At the DFT (r2SCAN) level, W3GaC2 (P63/mmc) (-2.4% biaxial strain in the (0001) plane) shows a V/N of 12.1 A^3/atom.
According to DFT (r2SCAN), Bi2Si3O9 (P63/m, no. 176) (under uniaxial strain of -1.2% in the [1-100] direction) has a V/N of 13.7 A^3/atom.